| Formula | Symmetry | Functional | Remark | Energy of mixing ΔE_mix (reference states: Ba4ZnCd and Sr4ZnCd, both in space group Cmmm) [meV atom⁻¹] |
|---|---|---|---|---|
| Ba2CdSr2Zn | Amm2 | AM05 | doubtful: it includes the strain energy of another functional's geometry | 0.079 |